Calculated properties

| Compound | System | Theory | Remark | BE(Mo 3d5/2) relative to the Fermi edge with single-line experimental calibration [eV] | ΔBE(Mo 3d5/2) vs. the substrate peak [eV] | Mo 3d5/2 BE shift from the substrate line (initial-state part only) [eV] | Final-state relaxation term in BE(Mo 3d5/2) − BE(substrate Mo 3d5/2) [eV] |
|---|---|---|---|---|---|---|---|
| bare (110)-oriented molybdenum surface | surface Mo atom (bonded to H and 10 Mo, and to C and Si of the adsorbate; 0.1 Å above the adsorbate-free surface's top heavy atom; one of 2 alike) beside reacted SiMe3Cl (split into C3H9Si (on Mo) and Cl (on Mo)), at a coverage of 0.89/nm² | r2SCAN ΔSCF on r2SCAN+rVV10 geometries | its lab check passed, but had no case like this; other products may be lower | 227.82 | -0.08 | 0.04 | -0.12 |